First-principles data

clean (100) surface of TiN, reaction PhCOOH → C7H5O2* + H* (by O-H scission, with the H going to the surface's N; PhCOOH = benzoic acid), 1.16 nm² cell | r2SCAN+rVV10 | length of the H-N bond created by the reaction, measured in the product 1.03 Å